Computed values

[r²SCAN] ErCoAl3 [Pnma]: bulk modulus B0 = 104 GPa
[r2SCAN+rVV10] Ba2HfS4 [I4/mmm]: bulk modulus B0 = 64 GPa
[r2SCAN+rVV10] Rh2Pt7 [P-31m]: bulk modulus B0 = 266 GPa
[r2SCAN+rVV10] GaSn2Bi [R3m]: bulk modulus B0 = 45 GPa
[r²SCAN] ErFe2Ge2 [I4/mmm]: bulk modulus B0 = 117 GPa
[r2SCAN+U] BaMn2O4 [Pbcm]: bulk modulus B0 = 82 GPa
[r²SCAN] KCuTe2 [P21/c]: bulk modulus B0 = 22 GPa
[r2SCAN+U+rVV10] V3MoO6 [R3]: bulk modulus B0 = 220 GPa
[r2SCAN+rVV10] V8O [C2/m]: bulk modulus B0 = 215 GPa
[r²SCAN] Y2GaN3 [C2/c]: bulk modulus B0 = 138 GPa
[r²SCAN] NbVB3 [Cmcm]: bulk modulus B0 = 292 GPa
[r2SCAN+rVV10] Mg3Pd4Bi [R-3m]: bulk modulus B0 = 107 GPa
[r²SCAN] MgZnSnO4 [P4122]: bulk modulus B0 = 156 GPa
[r²SCAN] EuSnI4 [P2/m]: bulk modulus B0 = 8 GPa
[r²SCAN] ZrRu3C [Pm-3m]: bulk modulus B0 = 277 GPa
[r²SCAN] antiperovskite Sr3BiN: bulk modulus B0 = 48 GPa
[r²SCAN] Ti8C2N3 [C2/m]: bulk modulus B0 = 192 GPa
[r2SCAN+rVV10] tetragonal BaNi2As2: bulk modulus B0 = 74 GPa
[r2SCAN+rVV10] Mg2Ga2SeS4 [P-3m1]: bulk modulus B0 = 46 GPa
[r²SCAN] ZrMnSi2 [Immm]: bulk modulus B0 = 134 GPa
[r²SCAN] LuGaBr [P-3m1]: bulk modulus B0 = 26 GPa
[r²SCAN] Sc3IrAg2 [Cmmm]: bulk modulus B0 = 108 GPa
[r2SCAN+rVV10] ordered Mg0.5Zn0.5Te0.5S0.5 [P3m1]: bulk modulus B0 = 54 GPa
[r2SCAN+rVV10] Sc2TaCo3 [P-3m1]: bulk modulus B0 = 145 GPa